rock salt Al0.67Sc0.33N with Mg on 8.33% of the cation sites and O on 8.33% of the anion sites, stress-free, one quasi-random Al28Sc16Mg4N44O4 cell / r²SCAN+rVV10 / V per cation: 18.91 Å3
Pca21-phase Hf$_{0.5}$Zr$_{0.5}$O$_2$ doped with 6.25% Al and 6.25% Ga (cation-site basis) and containing 3.12% compensating O vacancies (O-site basis), stress-free, one Hf$_{14}$Zr$_{14}$Al$_2$Ga$_2$O$_{62}$ SQS, monodomain, 1 = long axis, 3 = polarization direction with fluorite as the nonpolar reference / HSE06 hybrid DFT (remark: not checked against measurements; the polar phase is strongly distorted) / piezoelectric constant e$_{33}$: -1.37 C/m2 / piezoelectric constant e$_{31}$: -1.65 C/m2 / piezoelectric constant e$_{32}$: -1.39 C/m2 / piezoelectric constant e$_{15}$: -0.22 C/m2 / piezoelectric constant e$_{24}$: 0.57 C/m2